First-principles data

compound, symmetry, method, ħω_p [eV], r.m.s. Fermi speed [×10⁵ m/s], ρ_0 × λ [×10⁻¹⁶ Ω m²], minimum plasma frequency [eV], plasma frequency along the direction where it is highest [eV], resistivity × MFP along the best axis [×10⁻¹⁶ Ω m²]
La2Au3ZnIn4, P-4m2, DFT-r2SCAN, 4.65, 6.58, 15.8, 3.80, 5.02, 13.9